Computed values

[r2SCAN meta-GGA] LiCu3HfS4 in P-43m: mass density = 4.83 g/cm3, signed distance to the hull of all other phases (positive above) = 50 meV per atom, cohesion energy = 4.44 eV/atom
[r2SCAN+U+rVV10] CsMoReO7 in Cmc21: mass density = 5.62 g/cm3, signed distance to the hull of all other phases (positive above) = 28 meV per atom